Simulation summary

compound	system	method	remark	transition level above valence band of amorphous InGaZn4O7 (+1/-1) [eV]
interstitial F atom in the vicinity of the a-HfO$_{2}$/a-InGaZn$_{4}$O$_{7}$ interface	1.9 Å into the amorphous HfO2 from interface 1, bonded to 3 Hf at charge +1, bonded to 4 Hf at charge -1	TASK	one site in one model; the glass itself may hold the carrier; includes a wider rearrangement of the stack; involves a charge at which the stack's own anions bond to each other; the defect moves or rebonds away from this site; the same calculation in HSE06 missed its lab check	0.26